{"compound": "gaseous NiMe2(tmeda)⁺", "system": "doublet, cation of: dimethyl(tetramethylethylenediamine)nickel", "method": "ωB97X-D3(BJ)", "shortest distance from the central nickel atom to a ligand carbon atom [Å]": 1.897, "longest Ni(center)–C(ligand) distance [Å]": 1.914, "shortest distance from the central nickel atom to a ligand nitrogen atom [Å]": 2.064, "longest Ni(center)–N(ligand) distance [Å]": 2.074, "C-Ni-C bond angle [°]": 83, "smallest C–Ni–N bond angle [°]": 101}